tricadmium silicate(100) surface in P4/nmm, terminated by half a layer of Cd over O, from the bulk band edges
functional: r2SCAN
electron affinity: 4.35 eV